La4Ni2Zn2BC (I4/mmm, No. 139) by HSEsol+SOC (remark: doubtful: the cell and its end members may not have kept one structure) => energy of mixing from La2NiZnC and La2NiZnB in the P4/mmm structure -14.04 meV/atom